HSE06 on r²SCAN geometries predicts that an O vacancy (charge +1; the missing O was bonded to 3 Ga; nearest metals Ga at 1.8 Å, Ga at 1.9 Å, Ga at 2.7 Å, Ga at 3.4 Å and Zn at 3.4 Å) in a-GaZnO (Ga:Zn = 2:1) (remark: not checked against measurements; a learned potential made the glass; this form is never the stable one in HSE06) has an overall ESR hyperfine broadening from In, Ga and H nuclei (standard deviation σ) of 70.5 mT, a standard deviation of the full EPR spectrum due to In, Ga and H hyperfine splittings excluding the largest-contributing nucleus of 44.1 mT and a spin participation ratio (as a fraction of a cell of about 170 atoms) of 0.044.
r²SCAN+rVV10 on rescaled PBEsol geometries predicts that the [11̄0] step on the (110) surface of NiAl in Pm3̄m, #221 (unreconstructed, one layer high, from the vicinal (3 3 -1) surface with terraces 8.6 Å wide, second lowest-energy edge termination in PBEsol at midway chemical potentials, whose least coordinated atom is Ni with 7 neighbours, with 0.5 fewer Al atoms per period than the crystal and its terraces would have) (remark: this method missed its lab check) has a step energy per repeat unit at the midpoint of the pure-element chemical potential limits of 977 meV, a step formation energy β per unit length (chemical potentials halfway between the elemental limits) of 241.7 meV/Å, an E_step per period (Ni-rich, μ_Ni = μ of pure Ni) of 632 meV and an E_step per period (Al-rich, μ_Al = μ of pure Al) of 1321 meV.
r²SCAN+rVV10 gives one triplet O2 molecule in hydrogenated amorphous silicon nitride (SiN:H) with 20% H (modelled as Si44N62H26) (at one cell's lowest site, centred 3.02 Å from the nearest atom of the undisturbed glass, closest contact O to H 2.55 Å) (remark: not checked against measurements; the glass is a bond-switching model; the search can miss sites where the gas takes an electron or reacts) an E(host + dissolved gas) − E(host) − E(free gas) of -0.34 eV and a zero-point energy correction to the solution energy of 0.01 eV.
r²SCAN+rVV10 predicts that a vacuum-separated Hf₀.₅Zr₀.₅O₂ (111) slab containing 8 cation planes and constructed from the non-centrosymmetric orthorhombic structure (space group Pca2_1) (polar axis c, Hf and Zr in alternate planes, bare) (remark: this method missed its lab check) has an expansion (+) or contraction (−) of the 7–8 cation layer spacing relative to bulk (numbering starts at the face the polarization points toward) of 0.1 %.
CCSD(T)//ωB97X-D3(BJ) gives the gas-phase EI fragmentation pathway YOF + e⁻ → YF + O⁺ + 2e⁻ (remark: not checked against measurements) a thermodynamic threshold energy at 0 K of 19.53 eV.
r²SCAN+rVV10 predicts that the reaction [C5H7O2]* + Mo(CO)6 → [C5H7O2]Mo(CO)5* + CO at a full inhibitor layer of acetylacetone (enol) (bound by Hacac + NH2* → C5H7O2* + NH3; 3.4 per nm²) on amorphous Si3N4 with 4.3 NH2 and 4.3 NH per nm² (1.16 nm² cell) (remark: one patch of a glass that a learned potential made; the slab has a lower form) has a Bader charge of the reacting O atom at the transition state of -1.21 e, a Bader charge of the reacting Mo atom at the transition state of 1.46 e and a Bader charge of the reacting C atom at the transition state of 1.16 e.
PBE0-D3(BJ)/SMD//B3LYP-D4 gives Si-H cleavage by OH⁻(aq) in SiH(SiH₃)₂-H (cluster model for Si) (no further explicit waters, etchant at 1 mol/L, associative path) (remark: this method missed its lab check; the change with temperature is unreliable; with so few waters the separated reactants lie too high, so the etchant seems too reactive) a log10 of the per-bond transition state theory rate in s⁻¹ at 80 °C in 1 M etchant of 6.7.
optB88-vdW//rev-vdW-DF2 predicts that atomic hydrogen adsorbed on the Rh(111) surface with 1.9 preadsorbed acetylacetonate ligands per nm² (1.57 nm² cell, acac: acetylacetonate) (remark: the same calculation in rev-vdW-DF2 missed its lab check on clean surfaces) has a formation energy with H₂(g) as the reference state of -0.36 eV.
r²SCAN-D4//ωB97X-D3(BJ) predicts that the gas-phase EI fragmentation pathway InF₂ + e⁻ → InF + F⁺ + 2e⁻ (remark: not checked against measurements) has a thermodynamic threshold energy at 0 K of 20.28 eV.
r²SCAN + T-matrix and Boltzmann transport gives substitutional Au in cubic diamond (C) (neutral, 3 unpaired electrons, 1e20 defects/cm³) (remark: this method missed its lab check; leaves out scattering by the defect's spin or reorientation) a relative decrease in lattice thermal conductivity κL at 300 K of 81 % and a defect contribution to the thermal resistivity at 300 K of 1.8 m K/kW.
r²SCAN+rVV10//rev-vdW-DF2 predicts that SiI₂N(C(CH₃)(NCH(CH₃)₂))(CH(CH₃)₂)* dissociation to I* + SiIN(C(CH₃)(NCH(CH₃)₂))(CH(CH₃)₂)* over the nickel-terminated (100) facet of δ-Ni₂Si (lattice constants b < a < c) (remark: not checked against measurements) has a ΔE of reaction with adsorbates at infinite separation of -1.40 eV.
RPBE//r²SCAN+rVV10 predicts that the etch step F2(g) → F (on a further Ge) + F (on its neighbour Si and the site's own Ge), with the surface's Si-Ge (the named bond) parted (the first reaction of F2 near the Ge-Si back bond of (*Si)2(*SiF)GeF) on Si₀.₅Ge₀.₅(100)-(2×1) with its dimer atoms each bearing one F (at a site where one Si atom starts bonded to Si at 2.35, Ge at 2.39, Ge at 2.40, Ge at 2.40 Å, 1.22 nm² cell) (remark: r2SCAN+rVV10 missed its lab check on barriers; another bond may react more easily; one random arrangement of the alloy) has a ΔE‡ relative to the adsorbed state of 0.09 eV, an apparent activation barrier relative to the separated reactants of 0.27 eV, an activation energy of the reverse reaction of 4.43 eV and a max_(i<j) (Ej − Ei) along the reaction path of 0.27 eV.
optB88-vdW//rev-vdW-DF2 gives the reaction MoOBr2* → MoBr2* + O* on Si-terminated tetragonal MoSi2(112) (remark: the same calculation in rev-vdW-DF2 missed its lab check) an intrinsic activation energy of the surface step, from the adsorbed reactant of 0.30 eV.
DFT (r2SCAN) gives an In atom (with a share of the trapped electrons; neighbours O at 2.10, 2.12, 2.18 and 2.30 Å; nearest metal In at 2.87 Å; 5.38 Å from the defect) at interstitial H (charge -1; as a hydroxyl; nearest metals In at 2.6 Å, In at 2.7 Å, In at 3.0 Å, In at 3.1 Å and In at 3.2 Å) in amorphous In2O3 (remark: such values missed their lab check, which had only other elements; a learned potential made the glass; it may ionize in a larger cell; metals trap two of the electrons, and in HSE06 such forms are almost never as stable as charge +1; includes a lasting rearrangement of the glass; the sign means little, as η is near 1) a ¹¹⁵In NQCC (C_Q) of -195 MHz and an electric-field-gradient (EFG) asymmetry η of 0.70.
r²SCAN+rVV10 predicts that a 2-atom tungsten nucleus on the surface of monolayer WS₂ (lowest flat-lying form) has a min. d(W–W), intracluster of 2.40 angstrom, a shortest interatomic distance to S in the surface of 2.22 angstrom, a Bader net charge on the supported cluster (positive = electron-deficient) of 1.27 e, a net Hirshfeld spin moment of the cluster of 0.0 Bohr magnetons and a cluster–substrate binding energy excluding the relaxation of the detached cluster (positive = bound) of 2.48 eV.
r²SCAN+rVV10 predicts that a 3-atom Ir cluster on bare NiSi(010), in the setting Pnma, whose b is the shortest axis (lowest form found, including any reaction with the surface) (remark: this method missed its lab check; may include a change of the surface itself; it reacts with the surface, and a lower structure may well be missing; the thin slab distorts; the surface is metastable, as it has a lower form) has a cluster binding energy per atom vs. separated adatoms on the surface (positive = bound) of -0.06 eV, an E_f/atom, referenced to the bulk metal of -0.63 eV and an E_bind per atom, free-atom reference (positive = stable) of 8.21 eV.
ωB97M-V//r²SCAN+rVV10 predicts that bis(cyclopentadienyl)ruthenium adsorbed on a-SiO₂ (4.1 OH/nm²) (1.45 nm² cell) (remark: not checked against measurements; one patch of a glass that a learned potential made; the slab has a lower form) has an adsorption energy of the intact molecule, negative when bound of -1.06 eV.
r²SCAN+rVV10 gives the reaction AsH3(g) → AsH2* + H* (dissociative adsorption) at the two atoms of one dimer (bare Si and bare Si) on clean Si(001)-2×1, strained by +1.5% in its plane (2.44 nm² cell) an As–Si distance for the bond formed in the reaction, in the product of 2.38 angstrom and a H–Si distance for the bond formed in the reaction, in the product of 1.49 angstrom.
LDA on r²SCAN+rVV10 geometries gives a vacuum-separated HfO₂ (010) slab containing 6 cation planes and constructed from the non-centrosymmetric orthorhombic structure (space group Pca2_1) (polar axis c, with 4 H2O taken up on each face per 26 Å² cell) (remark: the same calculation in r2SCAN+rVV10 missed its lab check) a surface formation energy (mean of both faces, relative to the crystal and free H2O at 0 K) of -1.86 J/m^2 and a ΔE_ads per H₂O vs. the bare slab (exothermic if negative) of -1.638 eV.
G0W0 from r²SCAN + r²SCAN relaxation energies gives As at the Ta position in orthorhombic Ta₃N₅ (on the 8f site with 6 N neighbours at a mean 2.09 Å) (remark: a lower state may be missing; a charge may not be stable; not converged with the cell's size; not checked against measurements) a (0/2-) CTL above the VBM of 1.69 eV.
DFT (r2SCAN) gives wurtzite AlN with 25% Mg and 12.5% Ta on the cation sublattice ((0001) film at 0% biaxial strain, one quasi-random Al30Mg12Ta6N48 cell) (remark: not checked against measurements) an a-axis length of 3.221 angstrom and a lattice constant c of 5.063 angstrom.
r²SCAN on r²SCAN+rVV10 geometries gives intact adsorbed NF3 on bare RuAl(110) (coverage 1.00 per nm²) (remark: at best metastable, as a reacted form is lower) a WF after adsorption of 4.96 eV.
r²SCAN-D4//ωB97X-D3(BJ) gives the gas-phase dissociative electron attachment e⁻ + SeMe(vinyl) → SeMe + C2H3⁻ (remark: not checked against measurements) a thermodynamic threshold energy at 0 K of 2.52 eV.
PBEsol on r²SCAN+rVV10 geometries predicts that the 6-cation-layer free-standing (001) slab of C2/m θ-Al₂O₃ (indexed on a 11.8 × 2.9 × 5.6 Å cell, 2×1 cell, with 2 × (O replaced by NH) on each face per 34 Å² cell) (remark: not checked against measurements) has a surface formation energy (mean of both faces, relative to the crystal and free NH3 and H2O at 0 K) of 2.44 J/m^2, an energy relative to the bulk α (corundum, R-3c) phase and free NH3 and H2O at 0 K of 528.0 meV per cation, an energy of the crystal that it was cut from relative to the bulk α (corundum, R-3c) phase of 94.7 meV per cation and a formation energy per NH replacing one O of the pristine slab, using NH₃ and producing H₂O (negative if favorable) of 0.091 eV.
LAK + Boltzmann transport with a constant relaxation time predicts that Ti2ReB2 in P4/mbm (r2SCAN structure) (remark: the same calculation in r2SCAN missed its lab check on Hall coefficients for a constant mean free path; a component's sign depends on the scattering that is assumed; so anisotropic that a polycrystal's value can lie far from the mean) has an initial slope dρ_H/dB of the ordinary Hall resistivity for B ∥ a at 295 K (negative if electron-like) of 0.423 ×10⁻¹⁰ m³/C, a low-field ordinary RH (295 K, H ∥ c) of 2.15 ×10⁻¹⁰ m³/C and an orientationally averaged weak-field ordinary Hall coefficient at 295 K of 1.00 ×10⁻¹⁰ m³/C.
DFT (PBEsol) predicts that wurtzite GaN with Zn on 4.17% of the cation sites and Sn on 4.17% of the cation sites (stress-free, one quasi-random Ga44Zn2Sn2N48 cell) (remark: not checked against measurements) has an a-axis length of 3.198 angstrom and a lattice constant c of 5.209 angstrom.
optB88-vdW//r²SCAN+rVV10 predicts that the reaction Ru(EtCp)2 → C14H17Ru* + H* (by C-H scission; Ru(EtCp)2 = bis(ethylcyclopentadienyl)ruthenium) at a full inhibitor layer of aniline (bound by aniline → C6H6N* + ½ H2; 3.4 per nm²) on bare WC(0001), ending in W (0.88 nm² cell) (remark: not checked against measurements; other bonds change too) has a reaction energy from the separated reactants to the adsorbed products of -0.12 eV.
DFT (r2SCAN) gives P substituting for Ni at the Σ5 (210)[001] symmetric tilt grain boundary in fluorite NiSi₂ (substituting on the most compressed Ni site, one solute atom per 1.30 nm²) (remark: not checked against measurements; a lower, rearranged form isn't counted) a solute binding energy relative to a substitutional site in bulk NiSi₂, negative if bound of -0.43 eV.
spin-polarized r²SCAN+rVV10 on geometries relaxed without spin gives a shorted capacitor of tetragonal (P4mm) PbTiO3 (001) between TiN(001) electrodes (17 cation planes thick, ending in PbO, rock-salt TiN strained to fit the film, abrupt single-domain model) (remark: the same calculation in HSE06 missed its lab check; the electrode is strained by up to 8.1%; carriers spilled into the film in r2SCAN+rVV10, so barriers and fields reflect a pinned band edge, not the interface) an electron barrier height for polarization directed away from the interface of -0.11 eV, an electron injection barrier at the electrode to which the polarization points of -0.05 eV, a φBp at the interface where P points from the electrode into the film of 2.15 eV and a hole barrier height for polarization directed toward the interface of 2.09 eV.
rev-vdW-DF2//r²SCAN+rVV10 gives the removal of one surface atom as RuBr3(g) on ruthenium (0001) surface, bare before adsorption, with 7.9 × 10¹⁴ Br atoms/cm² adsorbed (0.76 nm² cell) (remark: not checked against measurements; an upper bound) an E_removal (easiest site found, any ligands from the surface) of 6.90 eV.
scalar-relativistic r²SCAN predicts that an isolated neutral Sc–Zr atom pair (lowest electronic state found, classical scattering by the repulsive part of the potential, Zr striking Sc at rest, by laboratory energy) (remark: not checked against measurements) has a cross-section for nuclear stopping at an energy of 303 eV of 537 eV Å², a cross-section for nuclear stopping at an energy of 909 eV of 994 eV Å², a cross-section for nuclear stopping at an energy of 3029 eV of 1740 eV Å² and a cross-section for nuclear stopping at an energy of 9088 eV of 2550 eV Å².
RPBE gives a 6-atom Mo cluster on Al(111) (lowest form found, unreacted with the surface) (remark: the same calculation in r2SCAN+rVV10 missed its lab check; rests on an intact structure that is metastable against reacting with the surface) a cluster binding energy per atom vs. separated adatoms on the surface (positive = bound) of 1.53 eV, an energy to remove one atom from the cluster as an isolated adatom of 2.24 eV, an E_f/atom, referenced to the bulk metal of 1.47 eV, an E_bind per atom, free-atom reference (positive = stable) of 4.18 eV, an energy to split into supported clusters of 4 and 2 atoms of 2.12 eV and an energy to split into supported clusters of 3 and 3 atoms of 1.84 eV.